Computed values

According to TM, the NiPdSb(110) surface [F-43m] (6.2 Å film) has a density of states within about 0.2 eV of the Fermi level of 0.817 states/eV per atom. According to optB88-vdW, the (010) surface of WMo2Ge6 [Immm] (16.4 Å film) has a density of states within about 0.2 eV of the Fermi level of 0.542 states/eV per atom. At the HISS level, a (10-10)-oriented film of Ga₂VZr₆ (about 13 Å thick (on the ordered crystal's own axes), with Al for the outermost Ga) shows a density of states within about 0.2 eV of the Fermi level of 0.549 states/eV per atom, a spin polarisation near the Fermi level of -28.78 % and a largest spin moment on one atom of 2.003 μB. According to r2SCAN+SOC, the HfN₆Sc₅(010) surface [C2/m] (14.2 Å film) has a density of states within about 0.2 eV of the Fermi level of 0.184 states/eV per atom. According to LDA, the (001) surface of rock-salt TaC [Fm-3m] (4.4 Å film) has a density of states within about 0.2 eV of the Fermi level of 0.369 states/eV per atom. At the WC level, the GeV(001) surface [P2₁3] (7.2 Å film) shows a density of states within about 0.2 eV of the Fermi level of 0.767 states/eV per atom. At the BEEF-vdW level, ScPd2In7 [I4/mmm] shows a density of states within about 0.2 eV of the Fermi level of 0.327 states/eV per atom. At the r²SCAN level, the AgCl₆InK(100) surface [C2] (3.5 Å film) shows a density of states within about 0.2 eV of the Fermi level of 0.215 states/eV per atom.